Calculated properties

- InGaAl₃As₅ (100) (Imm2), 8.1 Å slab: PBEsol+D3(BJ) computed bandgap 0.93 eV
- Au₂Bi (Fd3̄m), antimony replacing bismuth, on 1 of 8 sublattice sites: r2SCAN (remark: doubtful: it includes the strain energy of another functional's geometry) substitution energy E_sub 0.38 eV
- Mg₃Cd₂Be₂ZnS₈ (P2): r2SCAN average volume per atom 20.5 Å³ per atom
- magnesium silicon nitride (MgSiN₂) (P3m1): PBEsol unit-cell parameter a 3.084 Å, cell parameter along the c axis 5.272 Å, calculated density 3.075 g/cm3, mean NN distance 1.783 Å, shortest nearest-neighbor distance 1.640 Å [experiment: MgSiN2 (Pna21): density 3.12 g/cm³ (X-ray density, X-ray powder diffraction)]
- HfSnS₄, thin (110)-oriented layer, roughly 8 Å in thickness, corresponding to a {100} face of the cubic parent: HSE06@PBE EA 4.94 eV
- alpha-lithium aluminum oxide: PBE unit-cell parameter a 2.830 Å, cell parameter along the c axis 14.36 Å, calculated density 3.298 g/cm3, mean NN distance 1.981 Å, shortest nearest-neighbor distance 1.932 Å [experiment: a = 2.801, c = 14.214 Å (α, NaHF2 type), density 3.41 g/cm³ (α)]
- orthorhombic barium iodide (010), 8.2 Å slab: PBE EA 2.99 eV
- Hg2SeTe (R3m), (11-20) surface, 9.0 Å film: HSEsol VBM depth below vacuum 5.58 eV